Computed values

r2SCAN meta-GGA predicts that the Σ9 (221)[1-10] symmetric tilt grain boundary in rock-salt TaC has a shortest C–C interatomic distance of 1.44 Å, a smallest distance between an carbon atom and any tantalum atom of 2.08 Å and a shortest Ta–Ta interatomic distance of 2.58 Å. r2SCAN meta-GGA gives the Σ13 (431)[-111] symmetric tilt grain boundary in diamond-cubic C a minimum C-C distance of 1.46 Å.